ZrSeTe (P3m1), neutral selenium vacancy defect (v_Se), 27-atom cell, from the pure elements; r²SCAN+D3(BJ); ΔEf: 3.76 eV
GeS (germanium monosulfide) (R3m), (11-20) surface plane, 22.6 Å film; PBEsol; average nearest-neighbor distance ⟨dNN⟩: 2.472 Å; slab thickness between the outermost nuclei: 20.66 Å; closest atom–atom distance: 2.370 Å
Sc2S2Se (I-4m2); PET-OMAD-S (machine-learned potential) (remark: doubtful: the cell is unstable against strain in DFT); elastic stiffness c11: 99.75 GPa; elastic stiffness c12: 39.83 GPa; elastic stiffness c13: 46.21 GPa; elastic stiffness c33: 152.6 GPa; elastic stiffness c44: -45.11 GPa
Ge2Sb4SeTe7 (P1), bismuth-on-antimony substitution (Bi_Sb) (site 3 of 4), 1 in 8; PBE0; calculated widest band gap in the vicinity of the Fermi level: 1.091 eV; calculated HOMO-LUMO energy gap ΔEHL: 1.091 eV
Al4SnO8 (C2/m), Pb substituting for Al (6-fold site), 8.33% Pb; PBEsol; lattice parameter along the a axis: 11.92 Å; unit-cell parameter b: 3.062 Å; c: 9.470 Å; average distance from the impurity site to the 6 nearest atoms: 2.278 Å; relative change in volume per atom: 4.982 %
barium hafnium zirconium oxide Ba2HfZrO6 (P4/mmm); PW91; volume: 15.0 Å³ per atom
InTeI (P21/c), sheet, 2 layers; r²SCAN+D3(BJ); electron affinity: 4.53 eV
GeSiO4(100) surface (Cmmm), 6.1 Å film; WC (remark: doubtful: it includes the strain energy of another functional's geometry); E_surf: 1.16 J m-2